At the HSE06 level, a Zn atom occupying an Ag lattice site (Zn<sub>Ag</sub>) in Ag<sub>2</sub>CdSiS<sub>2</sub>Se<sub>2</sub> (space group C2, monoclinic) (1 of 8 replaced) shows a calculated widest gap in the density of states around E<sub>F</sub> of 1.523 eV and a calculated gap between the highest occupied and lowest unoccupied levels of 0.000 eV.

According to vdW-DF-cx, Lu2O2Se (space group P63/mmc) (remark: doubtful: it includes the strain energy of another functional's geometry) has a formation energy from the elements of -3.2 eV per atom.